Computed values

Calculations on the reaction W-O + H2 → W-H + H-O of one molecule with one W-O bond in amorphous WO3 (mean over 3 typical bonds) with rev-vdW-DF2 on r2SCAN+rVV10 geometries (remark: barely checked against measurements; a learned potential made the glass; its cells are open ones, with large voids; probably about 0.2 eV too low, to judge by coupled cluster on molecules; the search is unsure in glasses with a metal; reducing the cations instead may be far more favourable; at some sites the attacked bond doesn't fully break) yield a TS energy (relative to the isolated molecule and bare glass) of 1.73 eV.